First-principles data

formula & space group & case & measured & method & remark & result \\
\hline
K2HgSnSe4 & I-42m & neutral K vacancy, 32-atom cell & undoped K2HgSnSe4 (tetragonal): band gap = 2.01 eV & SCAN+rVV10 & - & calculated maximum gap around the Fermi energy 1.872 eV; calculated HOMO-LUMO gap 0.000 eV \\
NaCdSb & P4/nmm & - & - & HSE & - & calculated maximum gap around the Fermi energy 0.783 eV; calculated HOMO-LUMO gap 0.783 eV \\
In4Ga4P3As5 & Pm & - & - & r²SCAN & - & calculated maximum gap around the Fermi energy 0.687 eV; calculated HOMO-LUMO gap 0.687 eV \\
Cs$_{2}$PdBi$_{2}$ & C2/c & K-for-Cs substitution (18-fold site), substituted fraction x = 1/12 & - & DD-PBE0 & - & calculated maximum gap around the Fermi energy 1.181 eV; calculated HOMO-LUMO gap 1.181 eV \\
ZnSnPAs & I2$_{1}$2$_{1}$2$_{1}$ & Ge-for-As substitution, substituted fraction x = 1/8 & - & HSE & doubtful: the run may have ended in a false, metastable or unconverged electronic or spin state & calculated maximum gap around the Fermi energy 0.710 eV \\
Ba$_{2}$ZnSn & Fm-3m & - & - & r²SCAN50 & doubtful & calculated maximum gap around the Fermi energy 1.668 eV; calculated HOMO-LUMO gap 1.668 eV \\
Ga$_{6}$P$_{4}$SbAs & C222 & neutral As antisite on the Ga site (next to 4 P), simulation box of 48 atoms & - & GLLB-SC & - & calculated maximum gap around the Fermi energy 0.726 eV; calculated HOMO-LUMO gap 0.726 eV \\
MgCdI$_{4}$ & R-3m & - & - & N12 & - & calculated maximum gap around the Fermi energy 2.388 eV; calculated HOMO-LUMO gap 2.388 eV \\